Calculated properties

We ran r2SCAN+rVV10 on the etch step (*O)3SiF + H2S(g) → (*O)2SiF(SH) + *OH (H2S breaking the Si-O back bond) on hydroxylated (101) face of α-cristobalite (SiO2) bearing 4.9 Q³ silanols per nm² (A_cell = 1.63 nm²) and found that its Si-S distance at the transition state (a bond that the reaction forms) is 2.43 Å, its O-H distance at the transition state (a bond that the reaction forms) is 1.10 Å, its scissile S–H bond length in the transition structure is 1.78 Å, its scissile Si–O bond length in the transition structure is 1.79 Å and its lower limit of the transition-state imaginary vibrational frequency is 265 cm⁻¹.